1. In₂NP (P4̄m2): DFT (PBEsol) bulk modulus 91 GPa
2. hexagonal diamond elemental silicon: DFT (PBEsol) bulk modulus 93 GPa [measured: Si (diamond, Fd-3m): bulk modulus 98 GPa]
3. RbN₂ (I4/mmm), in the RbO₂ lattice: MACE-MPA-0 (machine-learned potential) bulk modulus 35 GPa
4. MoNbSi (P3m1): DFT (PBEsol) bulk modulus 181 GPa